DFT results

Formula & Space group & Case & Theory & Theoretical electronic band gap [eV] \\
\hline
InCuAu$_{3}$ & - & film with its surfaces parallel to the (100) planes, ~8 Å thick, indexed on the ordered crystal's axes, outermost In replaced by Ga & hybrid DFT (HSE06) & 0.00 \\
Zn$_{2}$AuZr & Cmcm, No. 63 & - & hybrid DFT (HSE06) & 0.00 \\
(100)-oriented AgPdCaSi$_{2}$ surface & I$\bar{4}$m2, No. 119 & 4.2 Å thick film & rMS-RPBEl & 0.00 \\
Cu$_{2}$NiSr & R$\bar{3}$m, No. 166 & - & hybrid DFT (HSE06) & 0.00 \\
(101)-oriented Ga$_{2}$InTe$_{4}$ surface & I$\bar{4}$2m, No. 121 & 16.3 Å thick film & rev-vdW-DF2 & 0.00 \\
(110)-oriented AlZnCuPd surface & P4mm, No. 99 & 10.7 Å thick film & r²SCAN+D3(BJ) & 0.00 \\
(001)-oriented Mo$_{9}$Ta$_{2}$ surface & P$\bar{1}$, No. 2 & 13.6 Å thick film & HISS+SOC & 0.00 \\
Y2RuNi & P4/mmm & - & PBEsol+DMFT & 0.00 \\
BeMgSi$_{2}$As$_{2}$P$_{2}$ & C2, No. 5 & - & DFT (r2SCAN) & 1.37 \\
(100)-oriented Zn$_{6}$S$_{5}$Te surface & C2, No. 5 & 17.4 Å thick film & HISS & 3.30 \\
Zn$_{2}$Ge$_{3}$O$_{8}$ & - & film with its surfaces parallel to the (100) planes, thickness ≈ 10 Å, indices referred to the ordered cell & HSE12s & 4.99 \\
La8Bi2Sb3AsTe2 & P-1 & - & DFT (r2SCAN) & 0.00 \\